{"compound": "amorphous Bi58Ga19Hf18Ti5 oxide", "method": "r2SCAN with HSE06's shift", "remark": "a learned potential made the glass", "theoretical optical band gap Eg from the Tauc plot [eV]": 3.56, "refractive index at a wavelength of 633 nm": 2.272}
{"compound": "(SiO2)0.773(BaO)0.103(TiO2)0.093(B2O3)0.031 glass", "method": "r2SCAN with HSE06's shift", "remark": "a learned potential made the glass", "theoretical optical band gap Eg from the Tauc plot [eV]": 4.80, "refractive index at a wavelength of 633 nm": 1.539}
{"compound": "(SnO2)0.667(In2O3)0.133(Al2O3)0.079(ZnO)0.121 glass", "method": "r2SCAN with HSE06's shift", "remark": "a learned potential made the glass", "refractive index at a wavelength of 633 nm": 2.044}
{"compound": "Al0.57Zr0.43O1.247N0.312 glass", "method": "r2SCAN+rVV10", "remark": "a learned potential made the glass", "mass density [g/cc]": 4.382, "tensile modulus [GPa]": 163, "mean cationic coordination number ⟨CN⟩": 5.24, "mean bond distance [Å]": 1.992, "E_form [eV per atom]": -2.99}
{"compound": "(Al2O3)0.283(GeO2)0.553(SiO2)0.132(Ga2O3)0.033 glass", "method": "r²SCAN", "remark": "a learned potential made the glass", "static k value": 7.63}
{"compound": "amorphous As27Ge19Te40Se14", "method": "r2SCAN with HSE06's shift", "remark": "a learned potential made the glass", "refractive index at a wavelength of 1550 nm": 3.897}
{"compound": "(Ta2O5)0.491(Al2O3)0.263(SiO2)0.246 glass", "method": "r²SCAN", "remark": "a learned potential made the glass", "static k value": 13.2}
{"compound": "amorphous As45Si20Te35", "method": "r2SCAN with HSE06's shift", "remark": "a learned potential made the glass", "refractive index at a wavelength of 1550 nm": 3.570}